Calculated properties

According to r2SCAN, the point defect Cs_K in K2MnF6 (Fm-3m) (on 1 of 8 sublattice sites) has a lattice parameter a of 8.248 Å, a ⟨dNN⟩ (dopant site, 12-fold coordination) of 3.041 Å and a change in average atomic volume of 4.888 %. At the r2SCAN level, the point defect Ga_Au (next to 4 Ag and 8 Au) in Au5Ag4 (I4/mmm) (on 1 of 15 sublattice sites) shows a lattice parameter a of 8.677 Å, a cell parameter along the c axis of 4.150 Å, a ⟨dNN⟩ (dopant site, 12-fold coordination) of 2.893 Å and a change in average atomic volume of -0.050 %. At the r2SCAN level, the point defect As_Se in Sc2SSe2 (Immm) (10% As-doped) shows a lattice parameter a of 3.704 Å, a lattice parameter b of 5.409 Å, a cell parameter along the c axis of 11.58 Å, a ⟨dNN⟩ (dopant site, 4-fold coordination) of 2.744 Å and a change in average atomic volume of 0.029 %. As measured, PtSe2 (P-3m1) has a = 3.72, c = 5.06 Å (CdI2 type (C6)). According to r²SCAN+rVV10, 1T-PtSe2 (P-3m1) has a lattice parameter a of 3.730 Å and a cell parameter along the c axis of 5.256 Å.